Simulation summary

formula & space group & system & theory & net magnetic moment [μB/atom] \\
\hline
CuGdO$_2$ & - & (11$\bar{2}$0) thin film, about 7 Å thick (on the ordered crystal's own axes), with Ga for the outermost Gd & HSE06 & 0.9 \\
MgCrO3 & R-3 & (0001) surface, 9.1 Å film & HSEsol & 0.4 \\
Fe$_4$MnNi$_4$Pt & P4mm & (110)-oriented surface, 3.6 Å film & HSE06 & 2.1 \\
FeIrTi$_2$ & P4/mmm & - & r2SCAN & 0.2 \\